{"formula": "tetragonal InPt9Zr2", "sg": "P4/mmm", "xc": "DFT (r2SCAN)", "states at the Fermi level [per eV per atom]": 0.34}
{"formula": "ScGaCr2O6", "sg": "R3", "xc": "r2SCAN+U", "electrons per atom (filled shells, Cr 3d)": 4.1, "band centre from the valence band top (filled shells, Cr 3d) [eV]": -2.20, "electrons per atom (filled shells, O 2p)": 5.0, "band centre from the valence band top (filled shells, O 2p) [eV]": -3.36}
{"formula": "rhombohedral Bi4Te3", "sg": "R-3m", "xc": "r2SCAN+rVV10", "plasma frequency [eV]": 0.56, "rms Fermi velocity [×10⁵ m/s]": 3.21, "resistivity times mean free path [×10⁻¹⁶ Ω m²]": 559, "lowest plasma frequency [eV]": 0.29, "highest plasma frequency [eV]": 0.66, "resistivity times mean free path along best axis [×10⁻¹⁶ Ω m²]": 423}
{"formula": "orthorhombic Au5Ca6P", "sg": "Cmmm", "xc": "DFT (r2SCAN)", "absorption of a small sphere in water (400 to 700 nm) [μm²/μm³]": 33, "absorption of a small sphere in water (700 to 1350 nm) [μm²/μm³]": 7.5}
{"formula": "tetragonal Ga4AgPd3Ba2", "sg": "P-4m2", "xc": "DFT (r2SCAN)", "interband ε2 (0.5 eV)": 92, "interband ε2 (0.75 eV)": 51, "interband ε2 (1 eV)": 34, "interband ε2 (1.25 eV)": 28, "interband ε2 (1.5 eV)": 25, "interband ε2 (2 eV)": 15}
{"formula": "orthorhombic Ag4SrGe2", "sg": "Cmmm", "xc": "DFT (r2SCAN)", "interband ε2 (3 eV)": 7.4, "interband ε2 (5 eV)": 5.7}
{"formula": "KSrPO4", "sg": "Pnma", "xc": "DFT (r2SCAN)", "bulk over shear modulus": 2.09, "longitudinal sound speed [km/s]": 5.52, "transverse sound speed [km/s]": 2.98, "mean sound speed [km/s]": 3.33, "Debye temperature [K]": 411, "minimum lattice thermal conductivity [W/(m K)]": 1.1}
{"formula": "monoclinic Pd7Mg3Si4", "sg": "C2/m", "xc": "DFT (r2SCAN)", "energy of formation [eV per atom]": -0.6}
{"formula": "Ca2AuGa5", "sg": "Cmcm", "xc": "DFT (r2SCAN)", "electrons per atom (filled shells, Au 5d)": 9.7, "band centre from the Fermi level (filled shells, Au 5d) [eV]": -5.03, "electrons per atom (filled shells, Ga 4s)": 1.2, "band centre from the Fermi level (filled shells, Ga 4s) [eV]": -6.48, "electrons per atom (filled shells, Ga 4p)": 2.4, "band centre from the Fermi level (filled shells, Ga 4p) [eV]": -3.42}
{"formula": "orthorhombic BiSn5Mg6", "sg": "Immm", "xc": "DFT (r2SCAN)", "nearest neighbours (Mg–Sn) [Å]": 3.12, "nearest neighbours (Mg–Bi) [Å]": 3.17}
{"formula": "cubic BaRbF6", "sg": "Pm-3", "xc": "hybrid DFT (HSE06)", "sizes of the largest moments within atomic spheres (F) [μB]": 0.48}
{"formula": "orthorhombic PdRuZr4", "sg": "Cmmm", "xc": "DFT (r2SCAN)", "interband ε2 (0.5 eV)": 82, "interband ε2 (0.75 eV)": 60, "interband ε2 (1 eV)": 35, "interband ε2 (1.25 eV)": 29, "interband ε2 (1.5 eV)": 32, "interband ε2 (2 eV)": 27}
{"formula": "SrAu11Ga", "sg": "C2/m", "xc": "DFT (r2SCAN)", "nearest neighbours (Au–Ga) [Å]": 2.55, "nearest neighbours (Au–Au) [Å]": 2.75, "nearest neighbours (Sr–Au) [Å]": 3.36}
{"formula": "triclinic Au2Pd4Ti3", "sg": "P-1", "xc": "DFT (r2SCAN)", "states at Fermi level with spin-orbit coupling [per eV per atom]": 0.52}
{"formula": "tetragonal CuRh3Y2Ge4", "sg": "P-4m2", "xc": "DFT (r2SCAN)", "electrons per atom (filled shells, Y 4d)": 2.0, "band centre from the Fermi level (filled shells, Y 4d) [eV]": -2.51, "electrons per atom (filled shells, Rh 4d)": 8.4, "band centre from the Fermi level (filled shells, Rh 4d) [eV]": -2.87, "electrons per atom (filled shells, Cu 3d)": 9.7, "band centre from the Fermi level (filled shells, Cu 3d) [eV]": -3.39}
{"formula": "La6FeBi2", "sg": "Fm-3m", "xc": "r2SCAN+rVV10", "elastic constant (C11) [GPa]": 55.3, "elastic constant (C12) [GPa]": 35.6, "elastic constant (C44) [GPa]": 20.3}
{"formula": "monoclinic InAg8Cu2", "sg": "C2/m", "xc": "DFT (r2SCAN)", "unscreened plasma energy of free electrons [eV]": 7.76, "least unscreened plasma energy over polarisations [eV]": 7.51, "plasmonic quality −ε1/ε2 at 633 nm": 6.0, "sunlight absorbed by an opaque piece [%]": 14, "daylight through a 10 nm film [%]": 54, "width of hyperbolic range [eV]": 0.00}
{"formula": "tetragonal CoBi2O6", "sg": "P4_2/mnm", "xc": "r2SCAN+U", "states at Fermi level with spin-orbit coupling [per eV per atom]": 0.12}
{"formula": "Ni7PtSi8", "sg": "P-1", "xc": "DFT (r2SCAN)", "states at the Fermi level [per eV per atom]": 0.27}
{"formula": "rhombohedral Sc8Ge3PSe4", "sg": "R-3m", "xc": "DFT (r2SCAN)", "energy of formation [eV per atom]": -1.5}
{"formula": "trigonal VPbNaF6", "sg": "P-31c", "xc": "hybrid DFT (HSE06)", "sizes of the largest moments within atomic spheres (V) [μB]": 1.55}
{"formula": "tetragonal CuNi4Y2P3", "sg": "P-4m2", "xc": "DFT (r2SCAN)", "unscreened plasma energy of free electrons [eV]": 3.67, "least unscreened plasma energy over polarisations [eV]": 2.49, "lowest plasmon [eV]": 17.80, "plasmonic quality −ε1/ε2 at 633 nm": 0.14, "sunlight absorbed by an opaque piece [%]": 47, "daylight through a 10 nm film [%]": 36}
{"formula": "Fe5Pt4", "sg": "I4/mmm", "xc": "DFT (r2SCAN)", "nearest neighbours (Fe–Fe) [Å]": 2.67, "nearest neighbours (Fe–Pt) [Å]": 2.67}
{"formula": "La3Mg2Ag3", "sg": "P63/mcm", "xc": "DFT (r2SCAN)", "absorption of a small sphere in water (400 to 700 nm) [μm²/μm³]": 24, "absorption of a small sphere in water (700 to 1350 nm) [μm²/μm³]": 4.9}
{"formula": "rhombohedral PdIr2Rh4", "sg": "R-3m", "xc": "DFT (r2SCAN)", "interband ε2 (0.5 eV)": 258, "interband ε2 (0.75 eV)": 107, "interband ε2 (1 eV)": 64, "interband ε2 (1.25 eV)": 50, "interband ε2 (1.5 eV)": 39, "interband ε2 (2 eV)": 31}
{"formula": "tetragonal PtNbTi2", "sg": "P4_2/mmc", "xc": "DFT (r2SCAN)", "states at the Fermi level [per eV per atom]": 0.65}
{"formula": "Ta2CTe2", "sg": "P-3m1", "xc": "r2SCAN+rVV10", "mean Bader charge (Ta) [e]": 1.57, "mean Bader charge (C) [e]": -2.01, "mean Bader charge (Te) [e]": -0.57}
{"formula": "ScTa2Mn9", "sg": "R-3m", "xc": "DFT (r2SCAN)", "plasma frequency [eV]": 1.08, "rms Fermi velocity [×10⁵ m/s]": 1.02, "resistivity times mean free path [×10⁻¹⁶ Ω m²]": 46.9, "lowest plasma frequency [eV]": 1.06, "highest plasma frequency [eV]": 1.11, "resistivity times mean free path along best axis [×10⁻¹⁶ Ω m²]": 42.1}
{"formula": "tetragonal CuCaSi3", "sg": "I4mm", "xc": "DFT (r2SCAN)", "plasma frequency [eV]": 5.70, "rms Fermi velocity [×10⁵ m/s]": 11.1, "resistivity times mean free path [×10⁻¹⁶ Ω m²]": 18.0, "lowest plasma frequency [eV]": 2.60, "highest plasma frequency [eV]": 6.74, "resistivity times mean free path along best axis [×10⁻¹⁶ Ω m²]": 13.4}
{"formula": "tetragonal Zn4AuAg4", "sg": "I4/mmm", "xc": "DFT (r2SCAN)", "states at the Fermi level [per eV per atom]": 0.26}
{"formula": "orthorhombic CdYbBaSbP", "sg": "Cmc2_1", "xc": "r2SCAN+rVV10", "states at the Fermi level per eV per atom of its element (Ba 5d)": 0.016, "states at the Fermi level per eV per atom of its element (Yb 5d)": 0.012, "states at the Fermi level per eV per atom of its element (Yb 4f)": 0.87, "states at the Fermi level per eV per atom of its element (Cd 4d)": 0.001, "states at the Fermi level per eV per atom of its element (Sb 5s)": 0.00, "states at the Fermi level per eV per atom of its element (Sb 5p)": 0.010}
{"formula": "cubic RhCoZrMg", "sg": "F-43m", "xc": "DFT (r2SCAN)", "states at the Fermi level per eV per atom of its element (Zr 4d)": 0.50, "states at the Fermi level per eV per atom of its element (Co 3d)": 0.28, "states at the Fermi level per eV per atom of its element (Rh 4d)": 0.25}